Calculated properties

When substitutional Ba on the Zr site (Ba_{Zr}) in ferroelectric orthorhombic ZrO2 (site fraction 1/16) is calculated with r2SCAN+D3(BJ), the substitution energy is 7.9 eV. We ran r2SCAN meta-GGA on a (1 0 0)-oriented surface of Zr2ZnIn in I4/mmm (10.8 Å thick film) and found that its surface energy is 1.5 J/m2. We ran r2SCAN meta-GGA on substitutional Si on the Sb site (Si_{Sb}) in PdPt2Sb2 in R-3m (site fraction 1/14) and found that its lattice constant a is 3.998 Å, its lattice constant c is 21.35 Å, its mean distance from the doped site to its 6 nearest neighbours is 2.451 Å and its change in volume per atom is -1.255 %. When Ag2ZnSiTe4 in I-4 is calculated with r2SCAN+rVV10 (remark: doubtful: it includes the strain energy of another functional's geometry), the energy of formation is -0.2 eV/atom. When ordered BiAl0.25Ga0.75O3 in P2 is calculated with SevenNet-0 (machine-learned potential), the bulk modulus is 79 GPa. We ran r2SCAN+D3(BJ) on a sheet of Mo2S3Te in C2/m (3 layers) and found that its hole mass (harmonic mean over directions) is 0.797 m_e. When a (1 0 0)-oriented surface of WZnAl2 in I-4m2 (7.4 Å thick film) is calculated with r2SCAN meta-GGA, the work function is 4.3 eV. When Sr2NiSbO6 in Fm-3m is calculated with SCAN, the density of states within about 0.4 eV of the Fermi level is 0.153 states/eV per atom.